We ran r2SCAN on the (100) surface of TiMo [Pmmn] (11.1 Å film) and found that its theoretical E_gap is 0.00 eV.
When a neutral oxygen-site vacancy (V_O) (next to 2 Ru) in Ba3Ru2ZnO9 [P-3m1, #164] (30-atom host supercell, chemical potentials taken from the elemental phases) is calculated with MACE-MPA-0 (machine-learned potential), the E_f is 3.01 eV.
When an indium atom occupying a vanadium lattice site (In_V) in corundum-type divanadium trioxide (1/16 substitution) is calculated with HSE06, the total magnetization of the cell is 30 μB and the maximum atom-resolved spin moment is 1.694 μB.
We ran PET-MAD-S 1.6 (machine-learned potential) on a neutral phosphorus-site vacancy (V_P) in Ca2Cu2PAs [P-6m2, #187] (24-atom host supercell, chemical potentials taken from the elemental phases) and found that its E_f is 4.08 eV.
We ran PBEsol on a neutral lanthanum-site vacancy (V_La) in La2Pt3AgSn4 [P-4m2, #115] (30-atom host supercell, chemical potentials taken from the elemental phases) and found that its E_f is 4.20 eV.
We ran HSE06 on the (0 1 0) facet of BaCuBiSe3 [P21/m, #11] (slab thickness = 8.3 Å) and found that its theoretical E_gap is 1.86 eV.
We ran PBEsol on a thin (11-20)-oriented layer of In2CoNiSb2 (thickness ≈ 9 Å, indexed as {110} in the underlying cubic cell, Ag substituted for the outermost Co) (remark: doubtful) and found that its work function Φ is 4.29 eV.
When a neutral C vacancy (next to 1 Nb and 5 Ta) in TiTa3NbC5 [Cm] (30-atom cell) is calculated with r2SCAN, the mean radial displacement of the defect's first coordination shell (positive outward) is 0.072 Å and the maximum displacement of a host atom from its unrelaxed position is 0.080 Å.
We ran PET-MAD-S 1.6+D3(BJ) (machine-learned potential) on a silicon atom occupying a phosphorus lattice site (Si_P) in Ga3N2P [Imm2, #44] (1/5 substitution) and found that its substitution energy is 1.51 eV.
We ran r2SCAN+SOC on the (1 0 0) facet of Ti2IrGe2 [C2/m, #12] (slab thickness = 8.7 Å) and found that its work function Φ is 4.38 eV.
When neutral nitrogen in an interstitial position (N_i) in LaPdTl [P31m, #157] (27-atom host supercell, chemical potentials taken from the elemental phases) is calculated with HSE06 (remark: doubtful: it includes the strain energy of another functional's geometry), the E_f is -0.18 eV.
When TiFeSi [P-62m, #189] is calculated with PBEsol, the density of electronic states g(E) within roughly 0.4 eV on either side of the Fermi level is 0.661 states/eV per atom, the spin polarization near the Fermi level is 33.10 % and the maximum atom-resolved spin moment is 0.871 μB.
When Hf substituting for Nb (15-fold site) in Nb5AlSn2 [C2/c] (1 in 20) is calculated with r2SCAN, the substitution energy is -0.29 eV.
We ran HSE06 on a neutral magnesium-site vacancy (V_Mg) in MgZnO2 [P63mc, #186] (32-atom host supercell, chemical potentials taken from the elemental phases) (remark: doubtful: it includes the strain energy of another functional's geometry) and found that its E_f is 8.92 eV.
When VHg2Ga [P4/mmm, #123] is calculated with PBEsol, the volume is 17.3 A^3/atom.
When MgAuZn2 [I-4m2, #119] is calculated with PBEsol, the elastic-constant Debye temperature TD is 226.5 K.
We ran r2SCAN+D3(BJ)-ATM on Sn3Si3CGe5 [Cm, #8] and found that its density of electronic states g(E) within roughly 0.4 eV on either side of the Fermi level is 0.038 states/eV per atom.
We ran vdW-DF3-opt1 on Ca2AgGa3Al4 [P-4m2, #115] and found that its density of electronic states g(E) within roughly 0.4 eV on either side of the Fermi level is 0.287 states/eV per atom.
When Y2CuAl3 [P3m1] is calculated with PET-OMat-S (machine-learned potential), the lowest ω_opt(Γ) (< 0 if imaginary) is 84.90 cm⁻¹.
We ran SOGGA on a titanium atom occupying a manganese lattice site (Ti_Mn) in ScMnPd6 [P4/mmm, #123] (1/4 substitution) (remark: doubtful: it includes the strain energy of another functional's geometry) and found that its substitution energy is -2.17 eV.
In experiments on bulk Ga0.6In0.4Sb (alloy, F-43m), the band gap is 0.4 eV (polycrystal, 300 K, electrical and optical). We ran r2SCAN on the (100) surface of In2Ga3Sb5 [I-4m2] (4.4 Å film) and found that its theoretical E_gap is 0.96 eV.
When the (110) surface of Hf5MoFe4 [P4/mmm] (8.8 Å film) is calculated with r2SCAN, the E_surf is 2.17 J m⁻².
We ran evGW0@r2SCAN on Sc6InN7 [R-3, #148] and found that its theoretical widest band gap in the vicinity of the Fermi level is 1.691 eV and its theoretical HOMO-LUMO energy gap ΔEHL is 1.691 eV.
We ran PBEsol on the (11-20) facet of CsCaSbBr6 [P312, #149] (slab thickness = 7.3 Å) and found that its theoretical Eg^dir is 2.687 eV.
We ran r2SCAN+D3(BJ)-ATM on the (10-11) facet of Ti7Sn4 [R-3m, #166] (slab thickness = 9.5 Å) and found that its E_surf is 1.92 J m⁻².
When LuAgSn [P63mc, #186] is calculated with r2SCAN, the volume is 22.8 A^3/atom.
When LiB6C [Amm2, #38] is calculated with r2SCAN, the cell parameter a is 4.693 Å, the lattice constant b is 8.986 Å and the lattice constant c is 5.636 Å.
When the (1 1 0) facet of L21 ScPd2Al (slab thickness = 8.9 Å) is calculated with r2SCAN, the E_surf is 1.35 J m⁻².
When the (1 0 0) facet of CaSbO4 [P-1, #2] (slab thickness = 15.4 Å) is calculated with r2SCAN, the E_surf is 1.30 J m⁻².
When a neutral boron-site vacancy (V_B) (site 2 of 2) in GaB4P5 [Imm2, #44] (30-atom simulation cell) is calculated with r2SCAN, the mean radial displacement of the defect's first coordination shell (positive outward) is -0.028 Å and the maximum displacement of a host atom from its unrelaxed position is 0.222 Å.
When Cd substituting for In in Ag5In [R32] (1 in 4) is calculated with HSE12s, the density of electronic states g(E) within roughly 0.4 eV on either side of the Fermi level is 0.225 states/eV per atom.
When a neutral Pt vacancy (site 2 of 4) in Mg2Pt9Ga [P4/mmm] (24-atom cell, from the pure elements) is calculated with PBEsol, the E_f is 1.63 eV.